First-principles data

| formula | symmetry | case | theory | remark | ΔEf [eV] |
|---|---|---|---|---|---|
| Ba4SrAu2O8 | I4/mmm | neutral Sr-on-Ba antisite, 30-atom cell, from the pure elements | PBEsol | - | -0.22 |
| Sn2Hf3S2Se8 | P-3m1, No. 164 | neutral selenium vacancy (site 4 of 4), supercell size: 45 atoms, reference: pure elements | r²SCAN+D3(BJ) | - | 4.04 |
| ReMoNb2Se8 | Pmm2, No. 25 | neutral rhenium-on-selenium antisite (site 2 of 4), supercell size: 24 atoms, reference: pure elements | MACE-MPA-0 (machine-learned potential) | doubtful: it includes the strain energy of another functional's geometry | 4.73 |
| VMnYSi2 | I-4m2, No. 119 | neutral silicon-on-manganese antisite, supercell size: 25 atoms, reference: pure elements | PBEsol | doubtful | 0.11 |
| MnCa5P4 | Cm, No. 8 | neutral manganese-on-calcium antisite (site 3 of 5), supercell size: 30 atoms, reference: pure elements | LDA | not the ground state; doubtful: it includes the strain energy of another functional's geometry | 3.96 |
| InNi5Te | P4/mmm, No. 123 | neutral indium vacancy, supercell size: 28 atoms, reference: pure elements | PET-OMAD-S (machine-learned potential) | - | 2.77 |
| TiZrHf4N6 | P3, No. 143 | neutral nitrogen vacancy, supercell size: 36 atoms, reference: pure elements | PET-OMAD-S (machine-learned potential) | - | 3.31 |
| ZnNi6Fe | P4/mmm, No. 123 | neutral hydrogen interstitial, supercell size: 32 atoms, reference: pure elements | SevenNet-l3i5 (machine-learned potential) | - | 0.05 |
| In2AgAu9 | P4/mmm, No. 123 | neutral silver interstitial, supercell size: 24 atoms, reference: pure elements | MACE-MPA-0 (machine-learned potential) | - | 3.26 |
| Al10Ba7 | R-3m, No. 166 | neutral barium vacancy (13-fold site), 34-atom supercell, Ba-rich conditions | SG4 | doubtful: it includes the strain energy of another functional's geometry | 2.17 |
| RuCo2Ni3Al6 | I4mm | neutral Ni vacancy (site 2 of 3), 24-atom cell, from the pure elements | HSE06 | doubtful: it includes the strain energy of another functional's geometry | 1.92 |
| SnIn2Br2I2 | P-1, No. 2 | neutral bromine-on-iodine antisite, supercell size: 35 atoms, reference: pure elements | HSE06 | doubtful: it includes the strain energy of another functional's geometry | -0.44 |